DFT results

## aminated monoclinic HfO2(001), with 3.8 bridging NH2 and 3.8 bridging OH per nm², then modified (added HF: 5.7 per nm²), recoil ejection of NH3 from the surface, kick along the outward normal to the group NH3 as a whole, which has no covalent bonds to the surface and whose N lies 0.73 Å below the highest atom, 1.06 nm² cell at 0 K, one trajectory after a recoil of 0.6074 eV
r²SCAN molecular dynamics results
largest displacement in the slab (as the NH3 comes clear): 0.43 Å